First-principles data

According to PBE spin-spin tensor, the NV⁻ center in diamond under (+2, +2, −2)% strain has a D value of 2601 MHz and a zero-field splitting parameter E of 0.460 MHz.

At the VASP (PBE) level, the NV⁻ defect with C(side) in 3C-SiC strained by (+0.5, +0.5, 0)% shows a D value of 1480 MHz, a zero-field splitting parameter E of 528 MHz and an a_iso(¹³C) at C1 of 41.7 MHz.

At the VASP (PBE) level, a charge-neutral SV centre with a single back-site germanium in 3C-SiC under an applied strain of (−1, −1, +1)% shows a D value of 1678 MHz and a zero-field splitting parameter E of 99.9 MHz.